{"formula": "Ga₂SeS", "sg": "P3m1", "xc": "MACE-MPA-0+D3(BJ) (machine-learned potential)", "energy relative to the ordered P6̄m2 structure [meV per atom]": 0.155}